Computed values

formula & space group & theory & remark & heat of formation [eV atom⁻¹] \\
\hline
C$_2$H$_4$Sb$_4$ & P2$_1$/c, no. 14 & HSE06+D3(BJ) & doubtful: it includes the strain energy of another functional's geometry & 0.78 \\